PBE run on dimolybdenum nitride (space group I41/amd, no. 141), under uniaxial strain of +2% in the [001] direction finished: computed electronic band gap = 0.00 eV [measured: unstrained Mo2N (phase not stated): band gap = 0 eV (a metal, no gap)]
PBE run on Cd2CuGaS4 (space group Cm, no. 8), keeping the CuCd2GaSe4 lattice finished: density of states within about 0.2 eV of the Fermi energy = 0.043 states/eV per atom
PET-OMAD-S (machine-learned potential) run on AlC4SiTi6 (space group P-6m2, no. 187), under uniaxial strain of -3% in the [11-20] direction, other dimensions fixed finished: E(ε) − E(0) = 11.57 meV per atom, σ_uniaxial (tensile > 0) = -10.53 GPa
r2SCAN run on CdHgTe2 (space group P-4m2, no. 115) (remark: without LO-TO splitting) finished: highest-frequency Γ mode without LO–TO splitting = 143 1/cm
MACE-MPA-0 (machine-learned potential) run on Al3AsGa3N5 (space group Cm, no. 8) finished: atomic volume = 12.8 Å3/atom
PBEsol run on TiTaMoSi6 (space group P2) finished: atomic volume = 13.8 Å3/atom
PBE+D3(BJ) run on Hf2S2SeTe (space group Pm), -1.5% uniaxial strain along [010] finished: atomic volume = 23.9 Å3/atom
PBE run on La2NiZnS6 (space group R-3), at 1 GPa finished: unit-cell edge length a = 6.896 Å, cell length c = 14.39 Å, density ρ = 4.995 g/cm³, mean nearest-neighbour distance = 2.439 Å, shortest La–X distance (X in the first shell) = 2.866 Å, longest La bond length in the first coordination shell = 3.627 Å